Computed values

According to HSE06, Cu2HgSnTe4 (Fmm2) has a calculated VBM–CBM gap of 0.4 eV.